Task: estimate the ωB97X-D3(BJ) result for gaseous GeMe3(NiPr2) (name: (diisopropylamino)trimethylgermane).
Answer: net atomic charge of germanium in the Hirshfeld scheme 0.43 e, Hirshfeld charge on each CH3 ligand -0.10 e and q_Hirsh(NiPr₂) -0.14 e